DFT results

Ni7Rh2Pd [P-1, #2] by r2SCAN -> formation energy 0.03 eV/atom
CaSb2Te4 [R-3m, #166] by r2SCAN+rVV10 -> formation energy -0.60 eV/atom
Sc4SiTe3 [I4/mmm] by r2SCAN -> formation energy -1.19 eV/atom
CsErP2O7 [P21/c] by r2SCAN -> formation energy -2.94 eV/atom
CuSc7Cl12 [R-3, #148] by r2SCAN -> formation energy -2.02 eV/atom
Na4FeAl3O8 [P1, #1] by r2SCAN+U -> formation energy -2.60 eV/atom
YRh2Ir3 [P6/mmm, #191] by r2SCAN -> formation energy -0.37 eV/atom
CaLaON [Pbcm, #57] by r2SCAN -> formation energy -2.27 eV/atom
Er2S3 [P2_1/m, #11] by r2SCAN -> formation energy -2.39 eV/atom
Na2MgB4N4H20 [I4_1/a, #88] by r2SCAN -> formation energy -0.42 eV/atom
Nb3SeI4Cl3 [P3m1] by r2SCAN+rVV10 -> formation energy -1.12 eV/atom
Ba3Au2Ge2 [Immm] by r2SCAN -> formation energy -0.68 eV/atom